Computed values

Calculations on a (100)-oriented surface of orthorhombic GeS2 (germanium disulfide) (Fdd2, no. 43) (film thickness 11.9 Å) with DFT-HSE06 (remark: doubtful: the cells may differ in a second way, such as a distortion that only some of them made, so their differences needn't come from the stated change) yield an E_surf of 0.36 J m⁻².
With r2SCAN+D3(BJ)-ATM+SOC, we obtain for the (010) surface of Rb2H2Te (C2/c) (5.9 Å film) (remark: doubtful: it includes the strain energy of another functional's geometry) an E_surf of 0.23 J m⁻².
Calculations on a (001)-oriented surface of orthorhombic Ti1 V3 (Cmcm, no. 63) (film thickness 8.4 Å) with HSEsol (remark: doubtful: it includes the strain energy of another functional's geometry) yield an E_surf of 2.38 J m⁻².
With r2SCAN+SOC, we obtain for a (100)-oriented surface of tetragonal Br2 Cl4 Cs2 Te1 (I4/mmm, no. 139) (film thickness 11.3 Å) (remark: doubtful: it includes the strain energy of another functional's geometry) an E_surf of 0.10 J m⁻².
With DFT-HSE06, we obtain for a (001)-oriented surface of monoclinic As2 Rh2 Sr1 (P21/c, no. 14) (film thickness 4.2 Å) (remark: doubtful: it includes the strain energy of another functional's geometry) an E_surf of 0.96 J m⁻².
Calculations on a (010)-oriented surface of orthorhombic Mn2 O8 W1 Zr1 (Cmmm, no. 65) (film thickness 10.5 Å) with DFT-r2SCAN (remark: not the ground state) yield an E_surf of 0.35 J m⁻².
Calculations on a (10-10)-oriented surface of hexagonal Gd1 Pd1 Sb1 (P63mc, no. 186) (film thickness 7.9 Å) with DFT-HSE06 (remark: doubtful: it includes the strain energy of another functional's geometry) yield an E_surf of 1.23 J m⁻².
Calculations on the (10-10) surface of FeCo8Ni3 (P-31m) (11.1 Å film) with DFT-PBEsol yield an E_surf of 2.90 J m⁻².